With GGA-PBEsol, we obtain for rhombohedral Cd<sub>3</sub>ZnS<sub>2</sub>Te<sub>2</sub> [No. 160] a Hill shear modulus of 17.18 GPa, a VRH Young's modulus of 46.38 GPa, a second-order elastic constant C<sub>11</sub> of 79.38 GPa, a second-order elastic constant C<sub>12</sub> of 38.71 GPa, a second-order elastic constant C<sub>13</sub> of 34.77 GPa and a second-order elastic constant C<sub>33</sub> of 88.52 GPa.

Calculations on B3AlP3As [Pmm2] with PET-OMat-S (machine-learned potential) yield a Hill shear modulus of 85.33 GPa, a VRH Young's modulus of 206.9 GPa, a ν<sub>VRH</sub> of 0.212, a Vickers hardness H<sub>V</sub> from an empirical formula of 12.88 GPa, a longitudinal wave velocity of the polycrystalline aggregate of 8.401 km/s and a transverse sound velocity v<sub>t</sub> of the polycrystalline aggregate of 5.077 km/s.